## monoclinic Ga₄Au₂Sr₃ [C2/m]
r2SCAN results
E_f: -0.7 eV atom⁻¹

## PtTe [R-3m], Zr substituting for Pt, 1 in 14
PET-OMat-S (machine-learned potential) results
remark: doubtful: it includes the strain energy of another functional's geometry
ΔE_sub: -0.6 eV

## trigonal GeS (germanium monosulfide) [P3m1], freestanding sheet, 3L
r²SCAN+rVV10 results
cleaving energy: 0.3 J m⁻²

## ZrTiO4 [C2/m], (001) surface, 7.2 Å film
r2SCAN results
mean nearest-neighbour (NN) spacing: 1.932 angstrom
geometric slab thickness excluding atomic radii: 7.225 angstrom
minimum interatomic distance: 1.853 angstrom

## Ti2Ta2Ge3Si5 [C2], neutral Ti vacancy (next to 4 Ge, 6 Si and 4 Ta), 24-atom cell
HSE06 results
density of states N(E) averaged over approximately EF ± 0.4 eV: 0.229 states/eV per atom

## (001) tetragonal SnAu₈ surface [I4/mmm], 8.2 Å thin film
PET-OMat-S (machine-learned potential) results
E_surf: 0.7 J m⁻²

## NaAlSe2 [I-42d]
LDA results
electron effective mass m*: 0.20 mₑ

## SnNi₂Sb, film, in (010) orientation,, film thickness ~10 Å, plane indexed on the ordered lattice
HISS results
density of states N(E) averaged over approximately EF ± 0.2 eV: 0.419 states/eV per atom

## Pb5CdSe6 [C2/m], (010) surface, 6.4 Å film
optPBE-vdW results
work function: 4.6 eV

## tetragonal Al₃Co₂Nb [P4/mmm], neutral Nb on the Al site (8-fold site), vs. pure elements, 24 atoms/cell
BLYP results
remark: doubtful: it includes the strain energy of another functional's geometry
E_form: 1.5 eV

## NbSe2ICl [P-1], S substituting for Cl, 1 in 6
SCAN+rVV10 results
total spin moment ms of the cell: 1 μB
maximum site-projected spin moment: 0.539 μB

## cubic Rh₂ZrSc [Fm3̄m]
HSE06 results
remark: doubtful: it includes the strain energy of another functional's geometry
E_f: -1.1 eV atom⁻¹